DFT results

1. InAl5Sb6 in P3m1, Sn substituting for In, 1 in 4: r²SCAN unit-cell edge length a 4.410 angstrom, cell length c 21.73 angstrom, average of the 4 shortest interatomic distances from the doping site 2.869 angstrom, ΔV/V (per-atom volumes) 0.421 %
2. Rh6BSn4 in No. 194, Ga_B, 1-in-4 replacement: PET-OMat-S (machine-learned potential) ΔE_sub 1.56 eV
3. Np2Ni2In (100) surface in No. 127, 10.5-Å-thick slab: PBEsol (remark: not the ground state) calculated band gap Eg 0.00 eV
4. InAu2SnBi in No. 12: SOGGA volume 24.1 A^3/atom
5. CaTl2Br4 in No. 12: PBEsol polycrystalline transverse sound velocity 1.186 km s⁻¹, Debye characteristic temperature from elastic data 122.0 K
6. LiCaBi in Pnma, (100) surface, 15.4 Å film: PBEsol E_vac − E_VBM 3.38 eV
7. Na (111) surface in No. 229, 4.8-Å-thick slab: HSE06 (remark: doubtful: it includes the strain energy of another functional's geometry) surface energy per unit area 0.25 J m-2; vs experiment: Na (Im-3m): mean surface energy 0.28 J/m²
8. V7Ge in No. 200, In_Ge, 1-in-4 replacement: LDA (remark: doubtful: it includes the strain energy of another functional's geometry) ΔE_sub 2.01 eV
9. Mg2RuIn (0001) surface in No. 194, 4.2-Å-thick slab: rev-vdW-DF2 (remark: doubtful: it includes the strain energy of another functional's geometry) surface energy per unit area 1.10 J m-2
10. ZnInGeAs3 in Cm, (010) surface, 8.2 Å film: r²SCAN+D3(BJ)-ATM calculated Eg^dir 0.674 eV
11. TiNi3Al4 in I4/mmm, (100) surface, 9.7 Å film: HSEsol total magnetic moment per atom 0.27 μB/atom
12. SrPd2Ga5 in No. 71, Na_Sr, 1-in-4 replacement: r²SCAN+SOC N(E) within ~0.4 eV of EF 0.308 states/eV per atom
13. MnAl4, film, in (110) orientation,, ~9 Å slab cut parallel to the {210} planes of the cubic parent structure: PBEsol total magnetic moment per atom 0.41 μB/atom
14. Rb2PdI6 in Fm-3m, (111) surface, 12.8 Å film: HSEsol E_vac − E_VBM 6.10 eV
15. Pt2SnSb3 in No. 6: HSE06 N(E) within ~0.4 eV of EF 0.226 states/eV per atom
16. Ca5AuZn4 in P4/mmm: r²SCAN+D3(BJ)-ATM volume 23.7 A^3/atom
17. ZrCoNiIn in No. 216: r²SCAN+rVV10 total magnetic moment per atom 0.49 μB/atom
18. Sr6Se2TeS3 in No. 8: DD-PBE0 calculated band gap Eg 3.11 eV
19. Ti2Pt3Ni3 in No. 47: HSE03 N(E) within ~0.4 eV of EF 0.349 states/eV per atom
20. MgCdZnO3 in No. 186, Zn_i^0, 48-atom supercell, elemental reference states: SCAN+rVV10 (remark: doubtful: it includes the strain energy of another functional's geometry) formation energy 2.09 eV
21. Hg5S3Se2 (100) surface in No. 5, 18.9-Å-thick slab: WC E_vac − E_VBM 5.59 eV
22. Ba2In2O5 in C2/m, K substituting for Ba, 12.5% K: HSE06 unit-cell edge length a 11.87 angstrom, b 4.307 angstrom, cell length c 6.356 angstrom, ΔV/V (per-atom volumes) -0.943 %
23. Zr6AlO in No. 148, V_O^0, 32-atom supercell, elemental reference states: HSE06 (remark: doubtful: it includes the strain energy of another functional's geometry) formation energy 5.78 eV
24. Mg2La3Au3Sn in Amm2, Ga substituting for Mg, 1 in 8: r²SCAN N(E) within ~0.4 eV of EF 0.582 states/eV per atom
25. La5Ga4Al (101) surface in No. 123, 10.9-Å-thick slab: PBEsol N(E) within ~0.2 eV of EF 0.801 states/eV per atom
26. Sr6Se2Te3S in No. 8: PBEsol (remark: doubtful: it relaxed to a cell whose proportions differ from the given one's by over 8%) electron effective mass 0.36 m0
27. Hf3S5Te in P3m1, Sb substituting for Te, 1 in 4: OFR2 N(E) within ~0.4 eV of EF 0.197 states/eV per atom
28. TiCu2Ni3 in No. 44: OFR2 ΔHf -0.14 eV atom⁻¹
29. Ca4GaSb in No. 123, V_Ca^0, 24-atom supercell, elemental reference states: PBEsol formation energy 1.73 eV
30. ScPd2Pb in Fm-3m: r²SCAN N(E) within ~0.4 eV of EF 0.460 states/eV per atom
31. Rh2Al3 (10-10) surface in No. 164, 10.8-Å-thick slab: PBEsol surface energy per unit area 2.15 J m-2
32. Y2Ir3Zn in No. 166, Mn_Ir, 1-in-12 replacement: TM N(E) within ~0.4 eV of EF 0.727 states/eV per atom, spin polarisation near the Fermi level -5.15 %, total spin moment per cell 3.414 Bohr magnetons, maximum site-projected spin moment 3.197 Bohr magnetons